First-principles data

Q: What does r²SCAN+rVV10 give for Nb5Ni4P4 in I4/m?
A: The maximum plasma energy ħω_p is 2.60 eV and the ω_p,max/ω_p,mid is 1.1.

Task: estimate the r²SCAN+rVV10 result for Sm3Ni6Sb5 in P21/m.
Answer: maximum plasma energy ħω_p 3.72 eV and ω_p,max/ω_p,mid 1.6